compound	system	method	remark	energy to split into adsorbed clusters of 3 and 2 atoms [eV]
a 5-atom Rh cluster on bare α-MoO3(010)	lowest form found, unreacted with the surface	PBEsol	the same calculation in r2SCAN+rVV10 missed its lab check; an atom lies within the surface; includes a change of depth between the clusters	1.01